First-principles data

Compound & Symmetry & Case & Method & Result & experiment \\
\hline
HfZrSe2Te2 & P3m1 & - & optB88-vdW & lowest optical phonon frequency at Γ (imaginary shown as negative) 10.86 cm^-1 & - \\
NaIn2GaI4 & P2/m & +1.5% uniaxial strain along [001] & r²SCAN & lowest optical phonon frequency at Γ (imaginary shown as negative) 18.63 cm^-1; average high-frequency dielectric constant 5.949; directionally averaged long-wavelength refractive index 2.439 & - \\
TlGaF6 & R-3 & - & WC & lowest optical phonon frequency at Γ (imaginary shown as negative) 109.1 cm^-1 & - \\
In3AlSb2As2 & C2 & at 1.5 GPa & SevenNet-l3i5 (machine-learned potential) & lowest optical phonon frequency at Γ (imaginary shown as negative) 44.69 cm^-1 & - \\
MgAg2SnSe4 & I-4 & - & r²SCAN & lowest optical phonon frequency at Γ (imaginary shown as negative) 23.67 cm^-1; lattice thermal conductivity (κ_xx + κ_yy + κ_zz)/3 at 300 K 0.689 W/(m K); κ_ph ∥ c at 300 K 0.673 W/(m K); mean phonon thermal conductivity κ_ph at 300 K, excluding phonon-isotope scattering 0.690 W/(m K) & - \\
SnSi3 & P-3m1 & on the lattice of GeSi3 & GFN1-xTB (tight binding) & lowest optical phonon frequency at Γ (imaginary shown as negative) -31.82 cm^-1 & - \\
reidite (ZrSiO4) & - & at 15 GPa & r²SCAN & lowest optical phonon frequency at Γ (imaginary shown as negative) 214.8 cm^-1; average high-frequency dielectric constant 4.190; directionally averaged long-wavelength refractive index 2.047; optical birefringence (extraordinary minus ordinary) -0.002 & ZrSiO4 (phase not stated) at ambient pressure: electronic permittivity = 3.8 (from refractive index squared); ZrSiO4 (zircon, I41/amd) at ambient pressure: refractive index = 1.92 (at 589 nm, 298 K), size of the birefringence = 0.059 (at 589 nm, high type) \\
Cd4MgSeTe4 & I-4m2 & - & PBEsol & lowest optical phonon frequency at Γ (imaginary shown as negative) 28.63 cm^-1 & - \\